Calculated properties

1. α-gallium mononitride, Si(Ga)-Li(Ga) associate, charge +1, spin 1, about C1 symmetry, nucleus: Ga with 4 N at 1.92 to 1.95 Å, 1.95 Å from the atom with the most spin: hybrid DFT (HSE06) (remark: the isotropic part lacks core polarization) smallest-magnitude principal value of the ⁶⁹Ga hyperfine tensor -50.9 MHz, gallium-69 hyperfine parameter along the principal axis of second-strongest coupling -52.8 MHz, ⁶⁹Ga principal hyperfine coupling constant (largest in magnitude) -53.3 MHz
2. beta-gallium sesquioxide, Mg(Ga)-In(Ga) associate, charge +1, spin 1, on the Ga site with 6 O at a mean 2.00 Å and the Ga site with 6 O at a mean 2.00 Å, about C1 symmetry, nucleus: Ga with 6 O at 1.92 to 2.12 Å, 2.12 Å from the atom with the most spin: hybrid DFT (HSE06) (remark: the isotropic part lacks core polarization) smallest-magnitude principal value of the ⁶⁹Ga hyperfine tensor -18.5 MHz, gallium-69 hyperfine parameter along the principal axis of second-strongest coupling -18.9 MHz, ⁶⁹Ga principal hyperfine coupling constant (largest in magnitude) -19.1 MHz